[scalar-relativistic Hartree-Fock] an isolated pair of neutral K and Re atoms, lowest electronic state found, relative to the separate atoms (remark: not checked against measurements; lacks spin-orbit coupling, which matters here): interaction energy (1.6 Å apart) = 16.91 eV, interaction energy (1.8 Å apart) = 9.425 eV, interaction energy (2 Å apart) = 5.864 eV, interaction energy (2.2 Å apart) = 3.952 eV, interaction energy (2.4 Å apart) = 2.750 eV, interaction energy (2.6 Å apart) = 1.796 eV
[HSE06 on r2SCAN geometries] amorphous Ga2O3, H atom (neighbours Ga at 1.52 Å (which has 4 O); nearest O at 2.40 and 2.55 Å) at an O vacancy holding one H (charge -1; as H on metal; the missing O was bonded to 3 Ga; nearest metals Ga at 1.6 Å, Ga at 1.6 Å, Ga at 2.1 Å, Ga at 3.3 Å and Ga at 3.4 Å) (remark: such values missed their lab check, which had only other elements; a learned potential made the glass; metals trap two of the electrons, and in HSE06 such forms are almost never as stable as charge +1): quadrupole coupling C_Q of ²H = 0.088 MHz, field-gradient asymmetry η = 0.08
[rev-vdW-DF2] SiHCl on Si-terminated tetragonal MoSi2(112): net Bader charge on the adsorbate = 0.01 e, work function change on adsorption (one adsorbate per 1.24 nm²) = 0.24 eV, highest harmonic wavenumber of the adsorbate = 2120 cm-1
[B2GP-PLYP-D3(BJ)//ωB97X-D3(BJ)] the gas-phase ion-pair formation e⁻ + C3F3 → CFCCF⁺ + F⁻ + e⁻, parent molecule: trifluoropropargyl radical (remark: not checked against measurements): thermochemical threshold energy at 0 K = 10.07 eV
[ωB97M-V//ωB97X-D3(BJ)] gaseous Rh(Me-amd)(CO), name: carbonyl(N,N'-dimethylacetamidinato)rhodium (remark: not checked against measurements; spin-contaminated; lacks the spin-orbit correction): anion vertical detachment energy = 1.66 eV
[r2SCAN-D4//PBE0-D3(BJ)] gas-phase reaction B(tBu)3 → BH(tBu)2 + Me2C=CH2 (remark: not checked against measurements): reaction enthalpy at 298 K = 28.2 kJ/mol
[LAK] YPdZn (space group Pnma, #62), r2SCAN structure, axes b < a < c: ballistic conductance per area (across the (001) plane) = 0.262 ×10¹⁵ S/m², ballistic conductance per area (across the (100) plane) = 0.435 ×10¹⁵ S/m², ballistic conductance per area (across the (010) plane) = 0.597 ×10¹⁵ S/m², ballistic conductance per area (across the (110) plane) = 0.601 ×10¹⁵ S/m², ballistic conductance per area (across the (101) plane) = 0.372 ×10¹⁵ S/m², ballistic conductance per area (across the (011) plane) = 0.543 ×10¹⁵ S/m²
[harmonic transition-state theory on optB88-vdW//rev-vdW-DF2] elementary step CH2NH* → CHNH* + H* on the Ni-terminated (100) surface of δ-Ni2Si (axes b < a < c) (remark: the same calculation in rev-vdW-DF2 missed its lab check on barriers): log10 of the forward rate constant in s⁻¹ (200 °C) = 8.8, log10 of the forward rate constant in s⁻¹ (300 °C) = 9.6, log10 of the forward rate constant in s⁻¹ (400 °C) = 10.2, log10 of the backward rate constant in s⁻¹ (300 °C, per site at unit coverages) = 9.1, log10 of the reaction probability per collision from the gas (300 °C) = 0.0
[r²SCAN] Ga-Zn-O in the amorphous phase (Ga:Zn at. ratio 1:2), O atom (bonded to 2 Ga and 1 Zn; to 3 Ga without the defect; 2.83 Å from the defect) at an O vacancy holding one H (charge +1; as H on metal; the missing O was bonded to 2 Ga and 2 Zn; nearest metals Ga at 1.7 Å, Zn at 2.5 Å, Zn at 2.7 Å, Zn at 3.4 Å and Ga at 3.6 Å) (remark: not checked against measurements; a learned potential made the glass; includes a lasting rearrangement of the glass; without the cell's charged background, about 0.2 eV higher per unit of positive charge; with the core hole its sign may differ): initial-state O 1s binding-energy shift (relative to its element's mean in the defect-free film) = 0.14 eV, initial-state O 1s binding-energy shift (relative to the same atom without the defect) = -0.25 eV
[r2SCAN on r2SCAN+rVV10 geometries] pristine monoclinic ZrO2(-111), C atom (in C4F4; bonded to 2 C, and to Zr of the surface) of reacted hexafluorobutadiene (split into C4F4 (on O and Zr) and 2 × F (on Zr)), coverage 0.75 per nm² (remark: other products may be lower): Bader charge of C (ground state) = 0.08 e
[r²SCAN] C (space group Fd-3m), in shear on (111) along [11-2], other stresses relaxed (remark: on a k-mesh that may miss the band edges): theoretical band gap (at 17.5% shear strain) = 0.49 eV, theoretical band gap (at 21% shear strain) = 0.00 eV, theoretical band gap (at 24.5% shear strain) = 0.00 eV, theoretical band gap (at 28% shear strain) = 0.00 eV, theoretical band gap (at 31.5% shear strain) = 0.00 eV, theoretical band gap (at 33.2% shear strain) = 0.00 eV
[r2SCAN+rVV10] amorphous Al2O3 with 7.2 OH/nm², reaction O-H* + IiPr → O* and (IiPr·H)* (IiPr = 1,3-diisopropylimidazol-2-ylidene), 2.22 nm² cell (remark: one patch of a glass that a learned potential made; the path is probably at a poor site; the slab has a lower form): length of the new H-C bond in the product = 1.11 Å
[LDA] polar orthorhombic (Pca21) Hf0.5Zr0.5O2 with Y on 6.25% of the cation sites and Ta on 6.25% of the cation sites, stress-free, one quasi-random Hf14Zr14Y2Ta2O64 cell, uniform polarization reversal through the tetragonal structure (remark: not checked against measurements): switching barrier = 45.7 meV per formula unit, energy of the reversed state relative to the start, with the dopants left in place = -4.0 meV per formula unit, spontaneous polarization (half the charge switched along c) = 56.0 μC/cm²
[LAK on r2SCAN geometries] InGaZnO4 in the amorphous phase, In atom (neighbours O at 2.12, 2.19, 2.19, 2.21 and 2.28 Å; H at 1.79 Å; nearest metal Ga at 2.96 Å; 1.79 Å from the defect) at interstitial H (charge -1; as H on metal; nearest metals In at 1.8 Å, In at 1.8 Å, Ga at 2.7 Å, Ga at 3.1 Å and In at 3.2 Å) (remark: such values missed their lab check, which had only other elements; a learned potential made the glass; usually not the lowest form at this charge): quadrupole coupling C_Q of ¹¹⁵In = -199 MHz, field-gradient asymmetry η = 0.64
[LAK on r2SCAN geometries] In-Ga-O in the amorphous phase (In:Ga at. ratio 3:1), O atom (bonded to 4 In at 2.17 to 2.35 Å), defect-free, quenched sample 3 (remark: such values missed their lab check; a learned potential made the glass): quadrupole coupling C_Q of ¹⁷O = 2.19 MHz
[PBEsol] clean Si(001)-(2×1) surface, band of the twist of BH2 bonded to two Ge (one mode per cell) at the reacting site after the step BH3(g) → BH2* + H* (at the two atoms of one dimer (bare Ge and bare Ge)), 2.4 nm² cell (remark: the product may have lower forms): harmonic wavenumber = 635 cm-1